[r2SCAN meta-GGA] La₂Pt₃GaSn₄ (P4̄m2): imaginary part of the interband dielectric function at 3 eV = 13, imaginary part of the interband dielectric function at 5 eV = 7.5
[r2SCAN meta-GGA] Ta5Ga2Sn (Fmmm): imaginary part of the interband dielectric function at 0.5 eV = 64, imaginary part of the interband dielectric function at 0.75 eV = 32, imaginary part of the interband dielectric function at 1 eV = 28, imaginary part of the interband dielectric function at 1.25 eV = 28, imaginary part of the interband dielectric function at 1.5 eV = 24, imaginary part of the interband dielectric function at 2 eV = 21
[r2SCAN meta-GGA] La5Au (P4/mmm): imaginary part of the interband dielectric function at 3 eV = 7.9, imaginary part of the interband dielectric function at 5 eV = 4.2
[r2SCAN meta-GGA] NiRhIr₂ (C2/m): imaginary part of the interband dielectric function at 0.5 eV = 181, imaginary part of the interband dielectric function at 0.75 eV = 135, imaginary part of the interband dielectric function at 1 eV = 92, imaginary part of the interband dielectric function at 1.25 eV = 66, imaginary part of the interband dielectric function at 1.5 eV = 47, imaginary part of the interband dielectric function at 2 eV = 32
[r2SCAN meta-GGA] MgPt₂Si₂ (C2/m): imaginary part of the interband dielectric function at 3 eV = 13, imaginary part of the interband dielectric function at 5 eV = 8.5
[r2SCAN meta-GGA] Y₂Pd₃AlGe₄ (P4̄m2): imaginary part of the interband dielectric function at 0.5 eV = 45, imaginary part of the interband dielectric function at 0.75 eV = 40, imaginary part of the interband dielectric function at 1 eV = 30, imaginary part of the interband dielectric function at 1.25 eV = 21, imaginary part of the interband dielectric function at 1.5 eV = 19, imaginary part of the interband dielectric function at 2 eV = 19
[r2SCAN meta-GGA] MgIr4Ge6 (I-42m): imaginary part of the interband dielectric function at 3 eV = 13, imaginary part of the interband dielectric function at 5 eV = 12
[r2SCAN meta-GGA] YAg2F6 (Immm): imaginary part of the interband dielectric function at 3 eV = 1.0, imaginary part of the interband dielectric function at 5 eV = 0.25
[r2SCAN meta-GGA] LaScIr₂Al (I4̄m2): imaginary part of the interband dielectric function at 3 eV = 16, imaginary part of the interband dielectric function at 5 eV = 7.6
[r2SCAN meta-GGA] TbAgSn (P63mc): imaginary part of the interband dielectric function at 3 eV = 13, imaginary part of the interband dielectric function at 5 eV = 8.6
[r²SCAN+U] BaSrNiO₄ (I4mm): imaginary part of the interband dielectric function at 0.5 eV = 11, imaginary part of the interband dielectric function at 0.75 eV = 5.2, imaginary part of the interband dielectric function at 1 eV = 4.2, imaginary part of the interband dielectric function at 1.25 eV = 4.9, imaginary part of the interband dielectric function at 1.5 eV = 5.3, imaginary part of the interband dielectric function at 2 eV = 3.6
[r2SCAN meta-GGA] SrAuGa₃ (Cmcm): imaginary part of the interband dielectric function at 3 eV = 13, imaginary part of the interband dielectric function at 5 eV = 5.5
[r2SCAN meta-GGA] Nb₆PdAu (Pm3̄): imaginary part of the interband dielectric function at 3 eV = 15, imaginary part of the interband dielectric function at 5 eV = 10
[r2SCAN meta-GGA] La3Hf (I4/mmm): imaginary part of the interband dielectric function at 0.5 eV = 127, imaginary part of the interband dielectric function at 0.75 eV = 93, imaginary part of the interband dielectric function at 1 eV = 65, imaginary part of the interband dielectric function at 1.25 eV = 45, imaginary part of the interband dielectric function at 1.5 eV = 34, imaginary part of the interband dielectric function at 2 eV = 25
[r2SCAN meta-GGA] Ca₂Cu₃As₄ (Ibam): imaginary part of the interband dielectric function at 3 eV = 11, imaginary part of the interband dielectric function at 5 eV = 8.8
[r2SCAN meta-GGA] Ni₂MnIn (I4/mmm): imaginary part of the interband dielectric function at 0.5 eV = 9.3, imaginary part of the interband dielectric function at 0.75 eV = 9.6, imaginary part of the interband dielectric function at 1 eV = 12, imaginary part of the interband dielectric function at 1.25 eV = 9.5, imaginary part of the interband dielectric function at 1.5 eV = 11, imaginary part of the interband dielectric function at 2 eV = 13
[r2SCAN meta-GGA] Th₆Cd₇ (Pbam): imaginary part of the interband dielectric function at 3 eV = 8.1, imaginary part of the interband dielectric function at 5 eV = 7.0
[r2SCAN meta-GGA] La₂Pt₃Au₄ (Fmmm): imaginary part of the interband dielectric function at 0.5 eV = 54, imaginary part of the interband dielectric function at 0.75 eV = 45, imaginary part of the interband dielectric function at 1 eV = 34, imaginary part of the interband dielectric function at 1.25 eV = 32, imaginary part of the interband dielectric function at 1.5 eV = 30, imaginary part of the interband dielectric function at 2 eV = 25
[r2SCAN meta-GGA] KNa₆Au₄ (P6̄m2): imaginary part of the interband dielectric function at 3 eV = 4.7, imaginary part of the interband dielectric function at 5 eV = 2.8
[r²SCAN+rVV10] BaAg₂InTe₄ (I4̄2m): imaginary part of the interband dielectric function at 0.5 eV = 6.7, imaginary part of the interband dielectric function at 0.75 eV = 3.0, imaginary part of the interband dielectric function at 1 eV = 1.7, imaginary part of the interband dielectric function at 1.25 eV = 1.5, imaginary part of the interband dielectric function at 1.5 eV = 1.8, imaginary part of the interband dielectric function at 2 eV = 4.9
[r2SCAN meta-GGA] CrZnAl2 (P4/mmm): imaginary part of the interband dielectric function at 0.5 eV = 33, imaginary part of the interband dielectric function at 0.75 eV = 19, imaginary part of the interband dielectric function at 1 eV = 16, imaginary part of the interband dielectric function at 1.25 eV = 19, imaginary part of the interband dielectric function at 1.5 eV = 24, imaginary part of the interband dielectric function at 2 eV = 19
[r2SCAN meta-GGA] Ca5Mg2Zn (Pbam): imaginary part of the interband dielectric function at 0.5 eV = 108, imaginary part of the interband dielectric function at 0.75 eV = 49, imaginary part of the interband dielectric function at 1 eV = 23, imaginary part of the interband dielectric function at 1.25 eV = 13, imaginary part of the interband dielectric function at 1.5 eV = 9.0, imaginary part of the interband dielectric function at 2 eV = 5.8
[r2SCAN meta-GGA] TaCrPt₂ (P4/mmm): imaginary part of the interband dielectric function at 0.5 eV = 29, imaginary part of the interband dielectric function at 0.75 eV = 30, imaginary part of the interband dielectric function at 1 eV = 35, imaginary part of the interband dielectric function at 1.25 eV = 34, imaginary part of the interband dielectric function at 1.5 eV = 24, imaginary part of the interband dielectric function at 2 eV = 28
[r2SCAN meta-GGA] Ta₄Nb₂Mo (P1̄): imaginary part of the interband dielectric function at 3 eV = 18, imaginary part of the interband dielectric function at 5 eV = 18
[r2SCAN meta-GGA] ZrPd₈Zn₂ (C2/m): imaginary part of the interband dielectric function at 0.5 eV = 71, imaginary part of the interband dielectric function at 0.75 eV = 51, imaginary part of the interband dielectric function at 1 eV = 42, imaginary part of the interband dielectric function at 1.25 eV = 38, imaginary part of the interband dielectric function at 1.5 eV = 30, imaginary part of the interband dielectric function at 2 eV = 23
[r2SCAN meta-GGA] MnRh₃H₄ (Pm3̄m): imaginary part of the interband dielectric function at 0.5 eV = 19, imaginary part of the interband dielectric function at 0.75 eV = 28, imaginary part of the interband dielectric function at 1 eV = 38, imaginary part of the interband dielectric function at 1.25 eV = 33, imaginary part of the interband dielectric function at 1.5 eV = 24, imaginary part of the interband dielectric function at 2 eV = 26
[r2SCAN meta-GGA] ScNiB4 (Pbam): imaginary part of the interband dielectric function at 3 eV = 12, imaginary part of the interband dielectric function at 5 eV = 7.8
[r2SCAN meta-GGA] Ca₂AuSn (P4/mmm): imaginary part of the interband dielectric function at 3 eV = 7.0, imaginary part of the interband dielectric function at 5 eV = 4.4
[r2SCAN meta-GGA] UB₄ (P4/mbm): imaginary part of the interband dielectric function at 3 eV = 12, imaginary part of the interband dielectric function at 5 eV = 8.3
[r²SCAN+rVV10] La2IrBr (R-3m): imaginary part of the interband dielectric function at 0.5 eV = 38, imaginary part of the interband dielectric function at 0.75 eV = 24, imaginary part of the interband dielectric function at 1 eV = 12, imaginary part of the interband dielectric function at 1.25 eV = 6.4, imaginary part of the interband dielectric function at 1.5 eV = 4.9, imaginary part of the interband dielectric function at 2 eV = 6.5
[r2SCAN meta-GGA] YPd4CuAl2 (R-3m): imaginary part of the interband dielectric function at 0.5 eV = 63, imaginary part of the interband dielectric function at 0.75 eV = 45, imaginary part of the interband dielectric function at 1 eV = 27, imaginary part of the interband dielectric function at 1.25 eV = 22, imaginary part of the interband dielectric function at 1.5 eV = 17, imaginary part of the interband dielectric function at 2 eV = 9.3
[r2SCAN meta-GGA] Ca₆Al₂N (I4/mmm): imaginary part of the interband dielectric function at 3 eV = 8.7, imaginary part of the interband dielectric function at 5 eV = 5.3